First-principles data

At the r2SCAN on HSE06 geometries level, Cu_Hf in monoclinic HfO₂ (P2₁/c) (charge state -2, total spin 1/2, approximate point group C1) shows a total copper spin population of 0.67 electrons, a total hafnium spin population of 0.01 electrons and a total oxygen spin population of 0.32 electrons. According to rev-vdW-DF2, a bilayer heterostructure of H-MoSTe atop WSe₂ (stacking sequence AbA BaB, Te-Mo-S with Te at the interface) (sites labeled bottom to top, uppercase for anions and lowercase for cations, strained to the same lattice parameter) (remark: not checked against measurements) has an absolute VBM position (referenced to the vacuum above) of -6.160 eV and an energy of the conduction band bottom with the top-side vacuum level set to zero of -5.245 eV. At the r2SCAN+rVV10 with HSE06 band edges level, N_Se in As₂Se₃ (C2/m) (Wyckoff position 4i, 3-fold coordinated by As at 2.59 Å on average, chemical potentials chosen to minimize the formation energy, μ_N = -1.03 eV and μ_Se = -0.2 eV referenced to the elements) (remark: not checked against measurements) shows an energy of formation for net charge +1 with the electron chemical potential at the VBM of 3.35 eV, an energy of formation for net charge -1 with the electron chemical potential at the VBM of 3.18 eV and a defect formation enthalpy with the Fermi energy at midgap of 2.65 eV. At the DFT-r2SCAN level, an O atom (neighbours Ga at 1.89 Å (which has 4 O), Zn at 1.97 Å (3 O), In at 2.24 Å (6 O), In at 2.50 Å (6 O); 3.17 Å from the defect) at an O vacancy (charge +1; the missing O was bonded to 2 In, 1 Ga and 1 Zn; nearest metals Zn at 1.9 Å, In at 2.2 Å, Ga at 2.4 Å, In at 2.6 Å and Zn at 3.1 Å) in a-InGaZnO (In:Ga:Zn = 2:1:2) (remark: not checked against measurements; a learned potential made the glass; it may ionize in a larger cell; this form is never the stable one in HSE06) shows a contact hyperfine parameter for O-17 of -63.1 MHz, a smallest-magnitude ¹⁷O A-tensor principal component of -57.9 MHz, an intermediate-magnitude ¹⁷O A-tensor principal component of -58.2 MHz and a largest-magnitude principal component of the oxygen-17 hyperfine interaction of -73.2 MHz. At the ωB97M-V//ωB97X-D3(BJ) level, the unimolecular decomposition of GaCl₂Br(g) to GaClBr(g) and Cl(g) (remark: not checked against measurements) shows a dissociation energy at 0 K of 4.07 eV. At the rev-vdW-DF2 on r2SCAN+rVV10 geometries level, one Xe atom in amorphous sp²-bonded BN (at one cell's lowest site, centred 2.71 Å from the nearest atom of the undisturbed glass, closest contact Xe to N 3.07 Å) (remark: not checked against measurements; the glass is a bond-switching model) shows a gas insertion energy E_ins (w.r.t. the free gas, negative for binding) of 0.80 eV. At the r2SCAN+rVV10 with HSE06 band edges level, Hf_Mo in 2H-MoTe₂ (P6₃/mmc) (chemical potentials referenced to the elemental phases) (remark: not checked against measurements) shows a defect formation enthalpy with the Fermi energy at midgap of -0.98 eV and a stable charge state q at midgap E_F of -1 e. According to LAK on r2SCAN geometries, an O atom (bonded to 1 In, 1 Ga and 1 Zn; 3.67 Å from the defect) at interstitial H (charge +1; as a hydroxyl; nearest metals In at 2.6 Å, In at 2.6 Å, In at 2.9 Å, Ga at 3.1 Å and In at 3.1 Å) in low-density a-InGaZnO₄ model with ρ = 5.24 g·cm⁻³ (remark: such values missed their lab check; a learned potential made the glass) has a ¹⁷O NMR quadrupolar coupling parameter C_Q of 3.99 MHz.